The point defect Zr_Ag× in Zr₅Ag (space group P4/mmm) (24-atom supercell, Ag-rich conditions) was studied in LDA (remark: doubtful: it includes the strain energy of another functional's geometry), where its formation energy equals 0.95 eV. Within r2SCAN+rVV10, the point defect As_Ga× (site 3 of 3) in Ga₅Al₂As₇ (space group Imm2) (28-atom simulation cell, with respect to the elemental phases) is found to have a formation energy of 2.33 eV. Within r2SCAN, the point defect V_Na× (8-fold site) in Na₂PtTe₂ (space group Cmc2₁) (30-atom simulation cell, with respect to the elemental phases) is found to have a formation energy of 2.18 eV. A neutral Sc vacancy (next to 1 Cu and 1 Ru) in Sc8RuCu2 (space group P-1) (33-atom cell, from the pure elements) was studied in HSE06 (remark: doubtful: it includes the strain energy of another functional's geometry), where its formation energy equals 2.32 eV. Within HSE06, the point defect Biᵢ× in Na₂LaBiTe₄ (space group P2/m) (32-atom simulation cell, with respect to the elemental phases) (remark: doubtful: it includes the strain energy of another functional's geometry) is found to have a formation energy of 2.29 eV. Within HSE06, the point defect Srᵢ× in SrPd₂In (space group R-3m) (32-atom simulation cell, with respect to the elemental phases) (remark: doubtful: it includes the strain energy of another functional's geometry) is found to have a formation energy of 1.53 eV. A neutral Nb-on-Ta antisite (site 2 of 2) in V2NbTa2C5 (space group R3m) (40-atom cell, from the pure elements) was studied in r2SCAN, where its formation energy equals 0.09 eV. Within OFR2, a neutral Al-on-Cu antisite in Ti3CuAl2 (space group P2/m) (24-atom cell, from the pure elements) (remark: doubtful: it includes the strain energy of another functional's geometry) is found to have a formation energy of -0.79 eV. Within PBEsol, the point defect V_Ba× in BaAu₂Ga₂ (space group P4/nmm) (40-atom simulation cell, with respect to the elemental phases) is found to have a formation energy of 3.35 eV. The point defect Inᵢ× in In₂GaAl₃P₆ (space group Pm) (24-atom simulation cell, with respect to the elemental phases) was studied in mBEEF (remark: doubtful: it includes the strain energy of another functional's geometry), where its formation energy equals 4.28 eV. Within PET-OMat-S (machine-learned potential), a neutral Cd vacancy (site 1 of 2) in CdO (space group Pmmn) (24-atom cell, Cd-rich) is found to have a formation energy of 5.02 eV. Within HSE06, the point defect V_O× (site 3 of 6) in MgCd₃Zn₂O₆ (space group Pm) (24-atom simulation cell, with respect to the elemental phases) (remark: doubtful: it includes the strain energy of another functional's geometry) is found to have a formation energy of 2.60 eV. Within LDA, the point defect Pᵢ× in Ga₇P₂AsSb₄ (space group R3m) (42-atom simulation cell, with respect to the elemental phases) (remark: doubtful: it includes the strain energy of another functional's geometry) is found to have a formation energy of 1.57 eV. Within PBEsol+D3(BJ), the point defect Cᵢ× in Ag₅Al₇ (space group Pm) (24-atom supercell, Al-rich conditions) (remark: doubtful: it includes the strain energy of another functional's geometry) is found to have a formation energy of 1.26 eV. Within r2SCAN, the point defect Al_As× in ordered In₀.₈Al₀.₂P₀.₆As₀.₄ (space group Imm2) (30-atom simulation cell, with respect to the elemental phases) is found to have a formation energy of 3.22 eV. The point defect V_Sn× (next to 1 Ge, 2 Si and 1 Sn) in ordered Sn₀.₃₁₂₅Ge₀.₂₅Si₀.₄₃₇₅ (space group Pm) (32-atom simulation cell, with respect to the elemental phases) was studied in PET-OMAD-S (machine-learned potential), where its formation energy equals 0.72 eV. Within HSE06, the point defect V_As× (site 1 of 3) in InGa₆As₃Sb₄ (space group Imm2) (28-atom simulation cell, with respect to the elemental phases) is found to have a formation energy of 3.11 eV. The point defect Auᵢ× in Ti₄AuSiN₂ (space group P-6m2) (32-atom simulation cell, with respect to the elemental phases) was studied in PBEsol, where its formation energy equals 2.07 eV. A neutral H interstitial in MgZn2SeTe2 (space group P3m1) (24-atom cell, from the pure elements) was studied in PET-OMat-S (machine-learned potential), where its formation energy equals 1.14 eV. The point defect Te_Se× (site 4 of 5) in Zn₆Se₅Te (space group Cm) (36-atom simulation cell, with respect to the elemental phases) was studied in PET-OMat-S (machine-learned potential), where its formation energy equals 0.52 eV. A neutral Hf vacancy (20-fold site) in Hf3Pd2Al7 (space group C2/m) (36-atom cell, from the pure elements) was studied in OFR2 (remark: doubtful: it includes the strain energy of another functional's geometry), where its formation energy equals 3.27 eV. A neutral Cu-on-Ru antisite (site 2 of 2) in Ru2Ni3CuAl6 (space group P4mm) (48-atom cell, from the pure elements) was studied in PBEsol (remark: doubtful), where its formation energy equals 0.37 eV. The point defect Pd_Zn× in VPd₂Zn (space group P4/mmm) (32-atom simulation cell, with respect to the elemental phases) was studied in PET-OMAD-S (machine-learned potential), where its formation energy equals 0.41 eV. A neutral O interstitial in LaIrZn11 (space group P-1) (26-atom cell, from the pure elements) was studied in r2SCAN, where its formation energy equals -2.58 eV. Within MACE-MPA-0 (machine-learned potential), the point defect V_Pt× (site 1 of 2) in Pt₂Ni₁₂Si₇ (space group P-6) (42-atom simulation cell, with respect to the elemental phases) is found to have a formation energy of 1.09 eV. A neutral Mn vacancy in MnBr2 (space group P63mc) (24-atom cell, Br-rich) was studied in HSE06 (remark: doubtful: it includes the strain energy of another functional's geometry), where its formation energy equals 1.12 eV. Within r2SCAN, the point defect Al_Au× (site 2 of 3) in Ba₄Au₃Al (space group Pmm2) (32-atom simulation cell, with respect to the elemental phases) is found to have a formation energy of 1.34 eV. A neutral Au-on-Ga antisite in AuAg4Ga (space group Amm2) (36-atom cell, from the pure elements) was studied in r2SCAN, where its formation energy equals -0.37 eV. The point defect V_Te× (site 1 of 2) in PbSn₂Te₃ (space group Immm) (30-atom simulation cell, with respect to the elemental phases) was studied in HSE06 (remark: doubtful: it includes the strain energy of another functional's geometry), where its formation energy equals 2.46 eV. A neutral V-on-In antisite in Mg2InVO6 (space group R3) (40-atom cell, from the pure elements) was studied in r2SCAN, where its formation energy equals -2.56 eV. Within PBEsol, the point defect Pt_Zr× in Zr₄PtSi (space group P4/mcc) (24-atom simulation cell, with respect to the elemental phases) is found to have a formation energy of -0.36 eV. Within PBEsol, the point defect V_Ge× (site 3 of 4) in ordered Sn₀.₅Si₂.₅Ge₂C (space group P3m1) (36-atom simulation cell, with respect to the elemental phases) is found to have a formation energy of 1.66 eV.